Computed values

Ba3PbSe4 (Pm-3m) by LDA → bulk elastic modulus 47 GPa
zincblende BN, under uniaxial strain of +2.4% in the [001] direction by GGA-PBEsol → bulk elastic modulus 364 GPa [lab value: unstrained BN (cubic, F-43m): bulk modulus = 369 GPa]
rhombohedral ordered AlP0.5As0.5 (R3m) by GGA-PBEsol → bulk elastic modulus 79 GPa
chalcopyrite GaAgSe2 (I-42d) by PET-OMAD-S (machine-learned potential) → bulk elastic modulus 57 GPa [lab value: bulk modulus = 54.8 GPa (chalcopyrite)]
trigonal PtRu2 (P-3m1) by PET-OMAD-S (machine-learned potential) → bulk elastic modulus 296 GPa
oldhamite (CaS), pressurized to 4 GPa by GGA-PBE → bulk elastic modulus 73 GPa [lab value: CaS (Fm-3m) at ambient pressure: bulk modulus = 64 GPa]
tetragonal HgBeS2 (P-4m2) by PET-OMAD-S (machine-learned potential) → bulk elastic modulus 74 GPa
cubic ordered K0.5Na1.5O (Pn-3m) by WC → bulk elastic modulus 42 GPa